DFT results

r2SCAN run on a-Al2O3 with a crystalline trititanium aluminide metal gate, with 4.5 interfacial O atoms per nm² (remark: a learned potential made the glass) finished: Φ_m of the separated electrode = 4.171 eV, unrelaxed work of separation = 2.626 J m-2
r2SCAN run on largely disordered RhTi on amorphous HfO2 with 2 O/nm² between them (remark: a learned potential made the glass) finished: Φ_m of the separated electrode = 4.275 eV, unrelaxed work of separation = 4.046 J m-2
r2SCAN run on a-ZrO2 with a crystalline Zr3HfN4 metal gate, with 4.5 interfacial O atoms per nm² (remark: a learned potential made the glass) finished: Φ_m of the separated electrode = 5.434 eV
r2SCAN run on La3Pt on amorphous HfO2 (remark: a learned potential made the glass) finished: Φ_m of the separated electrode = 2.659 eV